HSE06 with spin–orbit coupling predicts that p-type conduction in rock-salt cadmium sulphide (space group Fm$\bar{3}$m, no. 225) has a Seebeck coefficient α for a doping density of 1e+18/cm³ at 900 K of 780 μV K⁻¹, a Seebeck coefficient α for a doping density of 1e+19/cm³ at 900 K of 634 μV K⁻¹, a Seebeck coefficient α for a doping density of 1e+20/cm³ at 900 K of 436 μV K⁻¹ and a Seebeck coefficient α for a doping density of 1e+21/cm³ at 900 K of 238 μV K⁻¹.